DFT results

Crystal, System, Functional, Remark, Result
Ga-Zn-O in the amorphous phase (Ga:Zn at. ratio 2:1), "Zn atom (bonded to 5 O; 3.01 Å from the defect) at interstitial H (charge -1; as a hydroxyl; nearest metals Ga at 2.4 Å, Ga at 2.5 Å, Ga at 2.6 Å, Ga at 2.8 Å and Zn at 3.0 Å)", r²SCAN, such values missed their lab check; a learned potential made the glass; metals trap two of the electrons; includes a lasting rearrangement of the glass, ⁶⁷Zn NMR quadrupolar coupling parameter C_Q 14.5 MHz; ηQ 0.71
In-Zn-O in the amorphous phase (In:Zn at. ratio 1:5), "Zn atom (bonded to 5 O; to 4 O without the defect; 3.83 Å from the defect) at an O vacancy (charge +2; the missing O was bonded to 2 In and 2 Zn; nearest metals Zn at 2.3 Å, Zn at 2.4 Å, In at 2.4 Å, In at 2.7 Å and Zn at 2.9 Å)", r²SCAN, such values missed their lab check; a learned potential made the glass, ⁶⁷Zn NMR quadrupolar coupling parameter C_Q 21.4 MHz; ηQ 0.55
In-Zn-O in the amorphous phase (In:Zn at. ratio 2:1), "Zn atom (bonded to 4 O; 3.82 Å from the defect) at interstitial H (charge -1; as a hydroxyl; nearest metals Zn at 2.5 Å, Zn at 2.6 Å, In at 2.7 Å, In at 2.8 Å and In at 2.9 Å)", r²SCAN, "such values missed their lab check; a learned potential made the glass; metals trap two of the electrons, and in HSE06 such forms are almost never as stable as charge +1; includes a lasting rearrangement of the glass", ⁶⁷Zn NMR quadrupolar coupling parameter C_Q -23.5 MHz; ηQ 0.81
amorphous Ga-Zn oxide (Ga:Zn = 1:5), "Zn atom (bonded to 4 O and 1 H; to 4 O without the defect; 1.77 Å from the defect) at an O vacancy holding two H (charge 0; as two H on metals; the missing O was bonded to 4 Zn; nearest metals Zn at 2.0 Å, Zn at 2.1 Å, Zn at 2.4 Å, Zn at 2.8 Å and Zn at 2.9 Å)", r²SCAN, such values missed their lab check; a learned potential made the glass; includes a lasting rearrangement of the glass, ⁶⁷Zn NMR quadrupolar coupling parameter C_Q 11.7 MHz; ηQ 0.17
amorphous Ga-Zn oxide (Ga:Zn = 1:1), "Zn atom (bonded to 4 O at 1.95 to 2.03 Å), defect-free, quenched sample 7", r²SCAN with semicore states, such values missed their lab check; a learned potential made the glass, ⁶⁷Zn NMR quadrupolar coupling parameter C_Q 10.0 MHz
amorphous Ga-Zn oxide (Ga:Zn = 1:2), "Zn atom (bonded to 4 O at 1.87 to 2.09 Å) (the lower in coupling of 2 such), defect-free, quenched sample 3", r²SCAN with semicore states, "such values missed their lab check; a learned potential made the glass; the sign means little, as η is near 1", ⁶⁷Zn NMR quadrupolar coupling parameter C_Q 21.5 MHz
amorphous Ga-Zn oxide (Ga:Zn = 5:1), "Zn atom (bonded to 4 O; 3.93 Å from the defect) at an O vacancy with one H 2.4 Å away (charge -1; as H on metal; the missing O was bonded to 2 Ga and 1 Zn; the metals nearest to the vacant site are Ga at 1.5 Å, Zn at 1.7 Å, Ga at 2.1 Å, Ga at 2.6 Å and Ga at 2.9 Å)", HSE06 on r²SCAN geometries, such values missed their lab check; a learned potential made the glass; metals trap two of the electrons, ⁶⁷Zn NMR quadrupolar coupling parameter C_Q -25.8 MHz
a-InGaZnO4, "Zn atom (bonded to 4 O; 3.85 Å from the defect) at interstitial H (charge -1; as H on metal; nearest metals In at 1.8 Å, In at 2.2 Å, Zn at 2.4 Å, Ga at 3.1 Å and Ga at 3.3 Å)", HSE06 on r²SCAN geometries, "such values missed their lab check; a learned potential made the glass; usually not the lowest form at this charge; includes a lasting rearrangement of the glass; the sign means little, as η is near 1", ⁶⁷Zn NMR quadrupolar coupling parameter C_Q -17.2 MHz